DFT results

Compound, Case, Functional, Largest H–Nb–O bond angle [degrees]
gaseous Nb(O)H3⁻, "doublet, anion of: trihydridooxoniobium", ωB97X-D3(BJ), 117